Simulation summary

| compound | symmetry | system | functional | result |
|---|---|---|---|---|
| PtIr₇ | Cmmm, no. 65 | Pd_{Pt}, 1/4 substitution | r2SCAN meta-GGA | ΔE_sub 0.16 eV |
| Nb₅Sb₄ (001) | I4/m, no. 87 | 5.4 Å thick film | DFT (PBE) | mean distance to the closest neighbouring atom 2.760 Å; slab thickness between the outermost nuclei 4.237 Å; shortest interatomic distance 2.634 Å |